Computed values

Formula  Space group  Case  Method  Result
In3Sc2YN6  P-3m1, No. 164  -  r2SCAN  lowest optical phonon frequency at Γ (imaginary shown as negative) 71.76 cm⁻¹; κ_l,avg (300 K) 8.540 W/(m·K); κ_ph(300 K) perpendicular to the c axis 9.357 W/(m·K); lattice thermal conductivity κ_L along c at 300 K 6.906 W/(m·K); isotopically pure lattice thermal conductivity κ_pure at 300 K, averaged over x, y and z 8.545 W/(m·K)
BeZnSe2  Pmn21  -  r2SCAN  lowest optical phonon frequency at Γ (imaginary shown as negative) 69.06 cm⁻¹; κ_l,avg (300 K) 17.81 W/(m·K); isotopically pure lattice thermal conductivity κ_pure at 300 K, averaged over x, y and z 19.12 W/(m·K)
Sc4AsSb2Bi  P2/m, No. 10  under biaxial strain of -2.4% in the (001) plane  PET-OMAD-S (machine-learned potential)  lowest optical phonon frequency at Γ (imaginary shown as negative) 64.79 cm⁻¹
ZrAuAg4  P6/mmm  on the lattice of ZrAuZn4  r2SCAN  lowest optical phonon frequency at Γ (imaginary shown as negative) -86.46 cm⁻¹
NiScSi  P-62m, No. 189  -  PET-OMat-S (machine-learned potential)  lowest optical phonon frequency at Γ (imaginary shown as negative) 170.2 cm⁻¹
HfIr2Ga  I4/mmm  -  HSE06  lowest optical phonon frequency at Γ (imaginary shown as negative) 127.0 cm⁻¹
BiAs3S2Te4  R3m, No. 160  -  PET-OMat-S+D3(BJ) (machine-learned potential)  lowest optical phonon frequency at Γ (imaginary shown as negative) -62.21 cm⁻¹
Ba2CoGa  R3m  -  SevenNet-l3i5 (machine-learned potential)  lowest optical phonon frequency at Γ (imaginary shown as negative) 39.19 cm⁻¹
HfV2TaC4  Pmm2  -  PBEsol  lowest optical phonon frequency at Γ (imaginary shown as negative) 122.2 cm⁻¹
NiIn2  Fm-3m  -  HSE06  lowest optical phonon frequency at Γ (imaginary shown as negative) 138.2 cm⁻¹
HgZnSeTe  P3m1, No. 156  under biaxial strain of -1.5% in the (001) plane  PBEsol  lowest optical phonon frequency at Γ (imaginary shown as negative) 19.87 cm⁻¹
Mo2Si3C5  R3m, No. 160  -0.5% uniaxial deformation along [0001]  PBEsol  lowest optical phonon frequency at Γ (imaginary shown as negative) 70.17 cm⁻¹